Computed values

With HSE06, we obtain for the sodium zinc bromide Na2ZnBr4 (Cmmm) a calculated E_g (direct) of 4.523 eV.
Calculations on InAl3P3As (P3m1) (in the GaAl3P3As lattice) with WC yield a calculated E_g (direct) of 1.660 eV.
Calculations on K4Na2SbBi (P-6m2) with revTPSS yield a calculated E_g (direct) of 0.211 eV.
Calculations on NaBiPb2O6 (C2/m) with mBJ yield a calculated E_g (direct) of 1.560 eV.
Calculations on C10H10Cl2CdN6O2 (P-1) (+1.2% biaxial strain in the (001) plane) with TASK yield a calculated E_g (direct) of 3.239 eV.
Calculations on CdHgSe2 (I-42d) with HSE06 yield a calculated E_g (direct) of 0.650 eV.
Calculations on C5H14ClN3 (P21/c) (at 2 GPa) with rVV10 yield a calculated E_g (direct) of 4.275 eV.
Calculations on PbSb2O6 (P-31m) (-4.5% biaxial strain in the (0001) plane, other dimensions held) with LAK yield a calculated E_g (direct) of 3.675 eV.